When a parallel bilayer of GaSe sliding from AbbA BccB to AbbA CaaC stacking (at +2% biaxial strain, sites lettered from the bottom, anions in capitals) is calculated with r2SCAN+rVV10 (remark: not checked against measurements), the shear domain wall energy (Frenkel-Kontorova model) is 0.705 eV/nm, the tensile DW energy (FK model) is 1.108 eV/nm and the domain wall (DW) width (tensile type, Frenkel-Kontorova estimate) is 6.74 nm.

We ran LDA on an antiparallel bilayer of CaI2 sliding from AbC AcB to AbC BaC stacking (sites lettered from the bottom, anions in capitals) (remark: not checked against measurements) and found that its shear domain wall energy (Frenkel-Kontorova model) is 0.384 eV/nm, its tensile DW energy (FK model) is 0.611 eV/nm and its domain wall (DW) width (tensile type, Frenkel-Kontorova estimate) is 4.45 nm.

When a parallel-oriented bilayer of GaSe-type GaTe sliding with AbbA BccB as the initial and AbbA CaaC as the final stacking (atomic planes listed from the bottom, A/B/C for anions and a/b/c for cations) is calculated with rev-vdW-DF2 (remark: not checked against measurements; sensitive to the choice of valence shells), the shear domain wall energy (Frenkel-Kontorova model) is 0.702 eV/nm, the tensile DW energy (FK model) is 1.123 eV/nm and the domain wall (DW) width (tensile type, Frenkel-Kontorova estimate) is 6.12 nm.

We ran optB86b-vdW on a bilayer of H-WSTe (Te-W-S from the bottom) on H-WSTe (S-W-Te from the bottom) sliding from AbA BcB to AbA CaC stacking (atomic planes listed from the bottom, A/B/C for anions and a/b/c for cations) (remark: not checked against measurements; sensitive to the choice of valence shells) and found that its shear domain wall energy (Frenkel-Kontorova model) is 0.887 eV/nm, its tensile DW energy (FK model) is 1.376 eV/nm and its domain wall (DW) width (tensile type, Frenkel-Kontorova estimate) is 6.84 nm.

When a bilayer of H-MoSeTe (Se-Mo-Te from the bottom) on H-MoSeTe (Te-Mo-Se from the bottom) sliding from AbA BcB to AbA CaC stacking (sites lettered from the bottom, anions in capitals) is calculated with optB86b-vdW (remark: not checked against measurements; sensitive to the choice of valence shells), the shear domain wall energy (Frenkel-Kontorova model) is 0.935 eV/nm, the tensile DW energy (FK model) is 1.488 eV/nm and the domain wall (DW) width (tensile type, Frenkel-Kontorova estimate) is 5.54 nm.

When a parallel-oriented bilayer of GaSe-type InS sliding with AbbA BccB as the initial and AbbA CaaC as the final stacking (atomic planes listed from the bottom, A/B/C for anions and a/b/c for cations) is calculated with r2SCAN+rVV10 (remark: not checked against measurements), the shear domain wall energy (Frenkel-Kontorova model) is 0.693 eV/nm, the tensile DW energy (FK model) is 1.180 eV/nm and the domain wall (DW) width (tensile type, Frenkel-Kontorova estimate) is 5.88 nm.